First-principles data

Mg<sub>2</sub>HgO<sub>3</sub> (C2/m) by MACE-MPA-0+D3(BJ) (machine-learned potential) (remark: doubtful: the cell and its end members may not have kept one structure) -> ΔE<sub>mix</sub> vs. P3221 HgO and P3221 MgO 179.3 meV per atom